First-principles data

rhombohedral manganese gallium fluoride MnGaF₃ (space group R3m, No. 160); DFT-HSE06; magnetic moment per atom 0.0 μB/atom
hexagonal manganese aluminum carbide Mn₄AlC₃ (space group P6₃/mmc, No. 194); DFT-r2SCAN; magnetic moment per atom 0.0 μB/atom
trigonal lanthanum technetium oxide La₂Tc₃O₉ (space group P-3c1, No. 165); r2SCANh; magnetic moment per atom 0.0 μB/atom
cubic FeIr₂Zn intermetallic (space group Fm-3m, No. 225); DFT-r2SCAN; magnetic moment per atom 1.1 μB/atom
La4Ni3O10 (space group I4/mmm); DFT-r2SCAN (remark: the magnetic order is undecided); magnetic moment per atom 0.1 μB/atom
orthorhombic erbium iron nitride ErFe₃N₄ (space group Amm2, No. 38); DFT-r2SCAN (remark: 4f moments left out); magnetic moment per atom 0.0 μB/atom
monoclinic VSbO₄Se (space group P2₁, No. 4); r2SCAN+U+rVV10 (remark: the magnetic order is undecided); magnetic moment per atom 0.0 μB/atom
tetragonal scandium indium nitride ScIn₂N₃ (space group I4/mmm, No. 139); DFT-r2SCAN; magnetic moment per atom 0.0 μB/atom
orthorhombic titanium tungsten boride Ti₃W₄B₈ (space group Immm, No. 71); DFT-r2SCAN; magnetic moment per atom 0.0 μB/atom
monoclinic cesium beryllium vanadium sulfide CsBeVS₃ (space group P2₁/m, No. 11); DFT-HSE06 (remark: the magnetic order is undecided); magnetic moment per atom 0.3 μB/atom
triclinic lead gold oxide PbAu₂O₅ (space group P-1, No. 2); r2SCAN+rVV10; magnetic moment per atom 0.0 μB/atom
orthorhombic iron beryllium silicide FeBeSi (space group Fdd2, No. 43); DFT-r2SCAN; magnetic moment per atom 0.0 μB/atom
cubic Fe₂Mo₃SiC (space group Fd-3m, No. 227); DFT-r2SCAN; magnetic moment per atom 0.0 μB/atom
ScIrSbTe5 (space group R3m); r2SCAN+rVV10; magnetic moment per atom 0.0 μB/atom
rhombohedral radium bismuth oxide RaBiO₃ (space group R3, No. 146); DFT-r2SCAN; magnetic moment per atom 0.0 μB/atom
rhombohedral manganese silver germanide Mn₅AgGe₄ (space group R-3, No. 148); DFT-r2SCAN (remark: the magnetic order is undecided); magnetic moment per atom 1.5 μB/atom